First-principles data

crystal & space group & system & functional & remark & defect formation enthalpy ΔH$_f$ [eV] \\
\hline
TaNb5V2C4 & Pm & neutral Ta-on-Nb antisite (site 1 of 5), 24-atom cell, from the pure elements & MACE-MPA-0 (machine-learned potential) & - & -0.21 \\
ordered ZnS$_{0.125}$Se$_{0.875}$ & P1 & neutral Zn vacancy (V$_\text{Zn}$) (site 4 of 6), 32 atoms per supercell, pure elements as reference & r2SCAN & - & 3.71 \\
ordered Hg$_{0.375}$Zn$_{0.625}$S$_{0.125}$Se$_{0.875}$ & Pm & neutral Li interstitial defect (Li$_\text{i}$), 32 atoms per supercell, pure elements as reference & PBEsol & - & -0.38 \\
Ta$_3$W$_2$Fe & P4/mmm & neutral W vacancy (V$_\text{W}$), 24 atoms per supercell, pure elements as reference & r2SCAN & - & 3.06 \\
CaCu$_4$Si$_3$ & P4/mmm & neutral Si vacancy (V$_\text{Si}$) (5-fold site), 32 atoms per supercell, pure elements as reference & PET-OMat-S (machine-learned potential) & - & 1.82 \\
ordered PbS$_{0.75}$Te$_{0.25}$ & Amm2 & neutral Te vacancy (V$_\text{Te}$), 32 atoms per supercell, pure elements as reference & PBEsol & - & 1.75 \\
Sr2ScO3F & P4/nmm & neutral Sr vacancy (22-fold site), 28-atom cell, from the pure elements & SevenNet-l3i5 (machine-learned potential) & - & 7.93 \\
Sc4Al3N7 & Cm & neutral Al vacancy (site 3 of 3), 42-atom cell, from the pure elements & HSE06 & doubtful: it includes the strain energy of another functional's geometry & 8.80 \\